H interstitial in amorphous In-Ga-O (In:Ga = 2:1) (S3 (180-atom structural model)) was studied in HISS (remark: a learned potential made the glass; the activation energy is too high, to judge by measurements), where its long-range migration barrier from the deepest site (charge +1) equals 1.54 eV.
H interstitial in amorphous In-Zn-O (In:Zn = 5:1) (S4 (174-atom structural model)) was studied in HSE06 (relaxed in HSE06) (remark: a learned potential made the glass; the activation energy is too high, to judge by measurements), where its long-range migration barrier from the deepest site (charge +1) equals 1.51 eV.
Within HSE06, O vacancy in amorphous In–Zn–O with a cation ratio In:Zn of 1:2 (S7 (156-atom structural model)) (remark: a learned potential made the glass; not checked against measurements; the highest saddle's energy is only estimated) is found to have a long-range migration barrier from the deepest site (charge +2) of 1.22 eV.
interstitial H in amorphous In-Ga-Zn oxide (In:Ga:Zn = 3:1:2) (168-atom sample no. 4) was studied in r2SCAN (remark: a learned potential made the glass; the activation energy is too high, to judge by measurements), where its long-range migration barrier from the deepest site (charge +1) equals 1.15 eV.
H interstitial in amorphous InGaZnO₄ (S1 (168-atom structural model)) was studied in HISS (remark: a learned potential made the glass; the activation energy is too high, to judge by measurements; the highest saddle's energy is only estimated), where its long-range migration barrier from the deepest site (charge +1) equals 1.64 eV.
Within HSE06 (relaxed in HSE06), missing oxygen atom in the amorphous In₂O₃ network (S7 (180-atom structural model)) (remark: a learned potential made the glass; not checked against measurements; corrected for the glass's own relaxation) is found to have a long-range migration barrier from the deepest site (charge +2) of 1.53 eV.
H interstitial in amorphous In-Ga-Zn-O (In:Ga:Zn = 1:1:2) (S5 (162-atom structural model)) was studied in HSE06 (remark: a learned potential made the glass; the activation energy is too high, to judge by measurements), where its long-range migration barrier from the deepest site (charge +1) equals 1.28 eV.
H interstitial in amorphous In-Ga-O (In:Ga = 1:2) (S8 (180-atom structural model)) was studied in HISS (remark: a learned potential made the glass; the activation energy is too high, to judge by measurements; the highest saddle's energy is only estimated), where its long-range migration barrier from the deepest site (charge +1) equals 2.06 eV.
Within HISS, O vacancy in amorphous In–Zn–O with a cation ratio In:Zn of 2:1 (S7 (168-atom structural model)) (remark: a learned potential made the glass; not checked against measurements; corrected for the glass's own relaxation) is found to have a long-range migration barrier from the deepest site (charge +2) of 1.60 eV.
H interstitial in amorphous Ga-Zn-O (Ga:Zn = 2:1) (S4 (168-atom structural model)) was studied in HSE06 (relaxed in HSE06) (remark: a learned potential made the glass; the activation energy is too high, to judge by measurements), where its long-range migration barrier from the deepest site (charge +1) equals 1.44 eV.
an O vacancy in amorphous In-Ga-Zn oxide (In:Ga:Zn = 1:3:2) (168-atom sample no. 5) was studied in HSE06 (relaxed in HSE06) (remark: a learned potential made the glass; not checked against measurements), where its long-range migration barrier from the deepest site (charge +2) equals 1.62 eV.
O vacancy in amorphous In–Zn–O with a cation ratio In:Zn of 1:3 (mean over samples) was studied in HSE06 (relaxed in HSE06) (remark: a learned potential made the glass; not checked against measurements), where its long-range migration barrier from the deepest site (charge +2) equals 1.35 eV.